Calculations on the 119Sn Mössbauer spectrum of orthorhombic GaSnSe$_3$ (Cmc2$_1$) with r2SCAN+rVV10 yield a δ(Sn) relative to CaSnO$_3$ or SnO$_2$ of 2.72 mm/s, a ΔE$_Q$(Sn) of -0.14 mm/s, a zz component of the Sn electric-field-gradient tensor in its principal axis system of 1.63 ×10²¹ V/m² and an asymmetry parameter of the electric field gradient at Sn of 0.07.
With r2SCAN, we obtain for the 119Sn Mössbauer spectrum of tetragonal Mg$_2$In$_8$Sn (P4/mmm) a δ(Sn) relative to CaSnO$_3$ or SnO$_2$ of 2.64 mm/s, a ΔE$_Q$(Sn) of -0.29 mm/s, a zz component of the Sn electric-field-gradient tensor in its principal axis system of 3.50 ×10²¹ V/m² and an asymmetry parameter of the electric field gradient at Sn of 0.00.
Calculations on the 119Sn Mössbauer spectrum of Y4Ni3Sn (Pmm2) with r2SCAN yield a δ(Sn) relative to CaSnO$_3$ or SnO$_2$ of 1.79 mm/s, a ΔE$_Q$(Sn) of -0.16 mm/s, a zz component of the Sn electric-field-gradient tensor in its principal axis system of 1.82 ×10²¹ V/m² and an asymmetry parameter of the electric field gradient at Sn of 0.44.
With r2SCAN, we obtain for the 119Sn Mössbauer spectrum of tetragonal Nb$_5$VSn$_2$ (P$\bar{4}$m2) a δ(Sn) relative to CaSnO$_3$ or SnO$_2$ of 1.40 mm/s, a ΔE$_Q$(Sn) of 0.18 mm/s, a zz component of the Sn electric-field-gradient tensor in its principal axis system of -2.18 ×10²¹ V/m² and an asymmetry parameter of the electric field gradient at Sn of 0.31.
With r2SCAN, we obtain for the 119Sn Mössbauer spectrum of tetragonal Ag$_5$Zn$_4$Sn (P4/mmm) a δ(Sn) relative to CaSnO$_3$ or SnO$_2$ of 2.66 mm/s, a ΔE$_Q$(Sn) of -0.50 mm/s, a zz component of the Sn electric-field-gradient tensor in its principal axis system of 6.04 ×10²¹ V/m² and an asymmetry parameter of the electric field gradient at Sn of 0.00.
Calculations on the 119Sn Mössbauer spectrum of tetragonal Y$_2$MgSnC (P4/mmm) with r2SCAN yield a δ(Sn) relative to CaSnO$_3$ or SnO$_2$ of 1.75 mm/s, a ΔE$_Q$(Sn) of 0.33 mm/s, a zz component of the Sn electric-field-gradient tensor in its principal axis system of -4.04 ×10²¹ V/m² and an asymmetry parameter of the electric field gradient at Sn of 0.00.
Calculations on the 119Sn Mössbauer spectrum of monoclinic CrFe$_2$SnC (C2/m) with r2SCAN yield a δ(Sn) relative to CaSnO$_3$ or SnO$_2$ of 1.60 mm/s, a ΔE$_Q$(Sn) of 0.91 mm/s, a zz component of the Sn electric-field-gradient tensor in its principal axis system of -10.2 ×10²¹ V/m² and an asymmetry parameter of the electric field gradient at Sn of 0.68.
With r2SCAN, we obtain for the 119Sn Mössbauer spectrum of Ba2Au3Ga4Sn (P-4m2) a δ(Sn) relative to CaSnO$_3$ or SnO$_2$ of 2.19 mm/s, a ΔE$_Q$(Sn) of 1.36 mm/s, a zz component of the Sn electric-field-gradient tensor in its principal axis system of -16.4 ×10²¹ V/m² and an asymmetry parameter of the electric field gradient at Sn of 0.00.
With r2SCAN, we obtain for the 119Sn Mössbauer spectrum of tetragonal LaPd$_2$SnBi (P4/nmm) a δ(Sn) relative to CaSnO$_3$ or SnO$_2$ of 1.76 mm/s, a ΔE$_Q$(Sn) of 1.04 mm/s, a zz component of the Sn electric-field-gradient tensor in its principal axis system of -12.5 ×10²¹ V/m² and an asymmetry parameter of the electric field gradient at Sn of 0.00.
With r2SCAN, we obtain for the 119Sn Mössbauer spectrum of rhombohedral CaLa$_2$SnO$_6$ (R$\bar{3}$) a δ(Sn) relative to CaSnO$_3$ or SnO$_2$ of 0.12 mm/s, a ΔE$_Q$(Sn) of 0.08 mm/s, a zz component of the Sn electric-field-gradient tensor in its principal axis system of -0.98 ×10²¹ V/m² and an asymmetry parameter of the electric field gradient at Sn of 0.00.
With r2SCAN, we obtain for the 119Sn Mössbauer spectrum of tetragonal Ca$_3$Sn$_2$ (P4$_3$2$_1$2) a δ(Sn) relative to CaSnO$_3$ or SnO$_2$ of 1.90 mm/s, a ΔE$_Q$(Sn) of -1.40 mm/s, a zz component of the Sn electric-field-gradient tensor in its principal axis system of 16.7 ×10²¹ V/m² and an asymmetry parameter of the electric field gradient at Sn of 0.19.
With r2SCAN, we obtain for the 119Sn Mössbauer spectrum of tetragonal Ni$_6$AlSn (P4/mmm) a δ(Sn) relative to CaSnO$_3$ or SnO$_2$ of 1.43 mm/s, a ΔE$_Q$(Sn) of -0.26 mm/s, a zz component of the Sn electric-field-gradient tensor in its principal axis system of 3.19 ×10²¹ V/m² and an asymmetry parameter of the electric field gradient at Sn of 0.00.
Calculations on the 119Sn Mössbauer spectrum of monoclinic Pd$_4$InSn (C2/m) with r2SCAN yield a δ(Sn) relative to CaSnO$_3$ or SnO$_2$ of 1.44 mm/s, a ΔE$_Q$(Sn) of -0.32 mm/s, a zz component of the Sn electric-field-gradient tensor in its principal axis system of 3.34 ×10²¹ V/m² and an asymmetry parameter of the electric field gradient at Sn of 0.95.
With r2SCAN, we obtain for the 119Sn Mössbauer spectrum of tetragonal CoCuSn$_4$ (P4/mmm) a δ(Sn) relative to CaSnO$_3$ or SnO$_2$ of 2.04 mm/s, a ΔE$_Q$(Sn) of 0.68 mm/s, a zz component of the Sn electric-field-gradient tensor in its principal axis system of -7.29 ×10²¹ V/m² and an asymmetry parameter of the electric field gradient at Sn of 0.91.
Calculations on the 119Sn Mössbauer spectrum of tetragonal YCo$_4$Sn$_2$Ge$_4$ (I$\bar{4}$2m) with r2SCAN yield a δ(Sn) relative to CaSnO$_3$ or SnO$_2$ of 1.81 mm/s, a ΔE$_Q$(Sn) of -2.16 mm/s, a zz component of the Sn electric-field-gradient tensor in its principal axis system of 26.1 ×10²¹ V/m² and an asymmetry parameter of the electric field gradient at Sn of 0.00.
Calculations on the 119Sn Mössbauer spectrum of tetragonal LaNiRhSnSb (P4/nmm) with r2SCAN yield a δ(Sn) relative to CaSnO$_3$ or SnO$_2$ of 1.67 mm/s, a ΔE$_Q$(Sn) of 0.28 mm/s, a zz component of the Sn electric-field-gradient tensor in its principal axis system of -3.33 ×10²¹ V/m² and an asymmetry parameter of the electric field gradient at Sn of 0.00.
With r2SCAN, we obtain for the 119Sn Mössbauer spectrum of ZnIn3Sn (P21/c) a δ(Sn) relative to CaSnO$_3$ or SnO$_2$ of 2.60 mm/s, a ΔE$_Q$(Sn) of 0.55 mm/s, a zz component of the Sn electric-field-gradient tensor in its principal axis system of -6.60 ×10²¹ V/m² and an asymmetry parameter of the electric field gradient at Sn of 0.10.
Calculations on the 119Sn Mössbauer spectrum of Na3PaSn2S6 (C2/m) with r2SCAN yield a δ(Sn) relative to CaSnO$_3$ or SnO$_2$ of 3.98 mm/s, a ΔE$_Q$(Sn) of -0.03 mm/s, a zz component of the Sn electric-field-gradient tensor in its principal axis system of 0.29 ×10²¹ V/m² and an asymmetry parameter of the electric field gradient at Sn of 0.81.
With r2SCAN, we obtain for the 119Sn Mössbauer spectrum of tetragonal BaPdCuSn$_2$ (I$\bar{4}$m2) a δ(Sn) relative to CaSnO$_3$ or SnO$_2$ of 1.96 mm/s, a ΔE$_Q$(Sn) of -1.04 mm/s, a zz component of the Sn electric-field-gradient tensor in its principal axis system of 12.5 ×10²¹ V/m² and an asymmetry parameter of the electric field gradient at Sn of 0.03.
With r2SCAN, we obtain for the 119Sn Mössbauer spectrum of Ag2SnGeS4 (Pmn21) a δ(Sn) relative to CaSnO$_3$ or SnO$_2$ of 3.50 mm/s, a ΔE$_Q$(Sn) of 0.91 mm/s, a zz component of the Sn electric-field-gradient tensor in its principal axis system of -10.9 ×10²¹ V/m² and an asymmetry parameter of the electric field gradient at Sn of 0.00.
Calculations on the 119Sn Mössbauer spectrum of monoclinic In$_5$Sn$_2$ (C2/m) with r2SCAN yield a δ(Sn) relative to CaSnO$_3$ or SnO$_2$ of 2.79 mm/s, a ΔE$_Q$(Sn) of -0.68 mm/s, a zz component of the Sn electric-field-gradient tensor in its principal axis system of 8.19 ×10²¹ V/m² and an asymmetry parameter of the electric field gradient at Sn of 0.09.
Calculations on the 119Sn Mössbauer spectrum of orthorhombic BaInSn (Imm2) with r2SCAN yield a δ(Sn) relative to CaSnO$_3$ or SnO$_2$ of 1.93 mm/s, a ΔE$_Q$(Sn) of 1.34 mm/s, a zz component of the Sn electric-field-gradient tensor in its principal axis system of -16.1 ×10²¹ V/m² and an asymmetry parameter of the electric field gradient at Sn of 0.20.
With r2SCAN+rVV10, we obtain for the 119Sn Mössbauer spectrum of Ba5Sn2Te2 (Cmce) a δ(Sn) relative to CaSnO$_3$ or SnO$_2$ of 1.91 mm/s, a ΔE$_Q$(Sn) of -1.74 mm/s, a zz component of the Sn electric-field-gradient tensor in its principal axis system of 20.9 ×10²¹ V/m² and an asymmetry parameter of the electric field gradient at Sn of 0.13.
Calculations on the 119Sn Mössbauer spectrum of orthorhombic Li$_2$SnTeO$_6$ (Pnn2) with r2SCAN yield a δ(Sn) relative to CaSnO$_3$ or SnO$_2$ of 0.11 mm/s, a ΔE$_Q$(Sn) of 0.48 mm/s, a zz component of the Sn electric-field-gradient tensor in its principal axis system of -5.78 ×10²¹ V/m² and an asymmetry parameter of the electric field gradient at Sn of 0.16.
With r2SCAN, we obtain for the 119Sn Mössbauer spectrum of orthorhombic Y$_3$MgRhIr$_2$Sn$_2$ (Amm2) a δ(Sn) relative to CaSnO$_3$ or SnO$_2$ of 1.66 mm/s, a ΔE$_Q$(Sn) of -0.34 mm/s, a zz component of the Sn electric-field-gradient tensor in its principal axis system of 4.06 ×10²¹ V/m² and an asymmetry parameter of the electric field gradient at Sn of 0.08.
With r2SCAN, we obtain for the 119Sn Mössbauer spectrum of Au6GaSn2 (C2/m) a δ(Sn) relative to CaSnO$_3$ or SnO$_2$ of 2.39 mm/s, a ΔE$_Q$(Sn) of 0.58 mm/s, a zz component of the Sn electric-field-gradient tensor in its principal axis system of -6.88 ×10²¹ V/m² and an asymmetry parameter of the electric field gradient at Sn of 0.34.
With r2SCAN, we obtain for the 119Sn Mössbauer spectrum of Pd8Sn2P (C2/m) a δ(Sn) relative to CaSnO$_3$ or SnO$_2$ of 1.48 mm/s, a ΔE$_Q$(Sn) of 0.72 mm/s, a zz component of the Sn electric-field-gradient tensor in its principal axis system of -8.59 ×10²¹ V/m² and an asymmetry parameter of the electric field gradient at Sn of 0.27.
Calculations on the 119Sn Mössbauer spectrum of trigonal Ra$_3$SrSn$_2$O$_6$ (P$\bar{3}$m1) with r2SCAN yield a δ(Sn) relative to CaSnO$_3$ or SnO$_2$ of 1.79 mm/s, a ΔE$_Q$(Sn) of 2.05 mm/s, a zz component of the Sn electric-field-gradient tensor in its principal axis system of -24.8 ×10²¹ V/m² and an asymmetry parameter of the electric field gradient at Sn of 0.00.
Calculations on the 119Sn Mössbauer spectrum of monoclinic In$_2$Ga$_2$Sn (C2/m) with r2SCAN yield a δ(Sn) relative to CaSnO$_3$ or SnO$_2$ of 2.80 mm/s, a ΔE$_Q$(Sn) of -0.25 mm/s, a zz component of the Sn electric-field-gradient tensor in its principal axis system of 2.96 ×10²¹ V/m² and an asymmetry parameter of the electric field gradient at Sn of 0.44.
With r2SCAN, we obtain for the 119Sn Mössbauer spectrum of hexagonal Ti$_6$AlSn (P$\bar{6}$m2) a δ(Sn) relative to CaSnO$_3$ or SnO$_2$ of 1.49 mm/s, a ΔE$_Q$(Sn) of 0.11 mm/s, a zz component of the Sn electric-field-gradient tensor in its principal axis system of -1.33 ×10²¹ V/m² and an asymmetry parameter of the electric field gradient at Sn of 0.00.
Calculations on the 119Sn Mössbauer spectrum of Li2ZnSnO4 (Pc) with r2SCAN yield a δ(Sn) relative to CaSnO$_3$ or SnO$_2$ of 0.58 mm/s, a ΔE$_Q$(Sn) of 0.26 mm/s, a zz component of the Sn electric-field-gradient tensor in its principal axis system of -2.90 ×10²¹ V/m² and an asymmetry parameter of the electric field gradient at Sn of 0.73.
With r2SCAN, we obtain for the 119Sn Mössbauer spectrum of trigonal La$_2$Au$_6$Sn (P$\bar{3}$m1) a δ(Sn) relative to CaSnO$_3$ or SnO$_2$ of 1.81 mm/s, a ΔE$_Q$(Sn) of -0.71 mm/s, a zz component of the Sn electric-field-gradient tensor in its principal axis system of 8.51 ×10²¹ V/m² and an asymmetry parameter of the electric field gradient at Sn of 0.00.